First-principles data

formula	space group	case	theory	remark	largest spin moment on one atom [μB]
V2Ni9Ga	P4/mmm, no. 123	-	PBEsol	doubtful	0.141
FeBi2SnO6	P21/c	(010) surface, 9.0 Å film	PBEsol+U	-	3.643
AlNbO4	F-43m	P substituting for O, 1 in 16	MS-PBEl	doubtful: differences from other cells or methods may come from unequal k-meshes, smearings or other settings	0.348
CoNi3(100) slab	Imm2, no. 44	3.7 Å film	PBEsol	-	1.975
RhAg2F8(100) slab	C2/m, no. 12	14.5 Å film	HSE06	-	0.958
Cs2NaTiBr6(110) slab	Fm-3m, no. 225	7.7 Å film	r2SCAN	-	0.902
KNiCl3	C2/m	-	r2SCAN	doubtful: the run may have ended in a false, metastable or unconverged electronic or spin state	1.468
uranium oxysulfide(100) slab	P4/nmm, no. 129	5.6 Å film	r2SCAN	-	2.142
cobalt tellurite	Pnma, no. 62	-	N12	not the ground state	2.488
potassium uranate	I4/mmm, no. 139	neutral K-site vacancy (VK), 35-atom cell	r2SCAN	-	0.054
potassium hexafluoroosmate(V)	R-3, no. 148	(11-20) face, 3.8 Å film	optPBE-vdW	-	2.196
KTl	P6_3/mmc, no. 194	substitutional Au on the Tl site (AuTl) (site 1 of 2), 1 in 16	r²SCAN+rVV10	-	0.126
Li2OsCl6	R-3, no. 148	-	N12-SX	-	1.641
ytterbium orthovanadate	I4_1/amd, no. 141	substitutional Ti on the Yb site (Ti(Yb)), 1 in 6	HSE06	-	0.988
RaIrPtO6	P312	-	r2SCAN	-	1.357
Cs2ReFBr5	I4mm, no. 107	-	PBEsol	not the ground state	1.510
Ni2VPO7	Cm, no. 8	-	AM05+U	-	1.800
Ba2SrCaS4	P2/m, no. 10	substitutional P on the S site (PS) (next to 3 Ba, 1 Ca and 2 Sr), 1 in 16	RS-DDH	doubtful: differences from other cells or methods may come from unequal k-meshes, smearings or other settings	0.331
double perovskite Ca2FeOsO6(010) slab	P2_1/c, no. 14	11.0 Å film	r2SCAN	-	3.950
Ba2NCl	R-3m, no. 166	substitutional O on the Cl site (OCl), 25% O	optB88-vdW	doubtful: differences from other cells or methods may come from unequal k-meshes, smearings or other settings	0.418
Mg24CSe23	R3, no. 146	-	optB88-vdW	-	1.230
CuMoO4	Cmcm	(100) surface, 8.4 Å film	HSE06	doubtful	0.803
Ce5Si3	I4/mcm, no. 140	-	r2SCAN	-	1.024
AgNi2GaF8	Cmmm, no. 65	-	PBEsol	-	1.642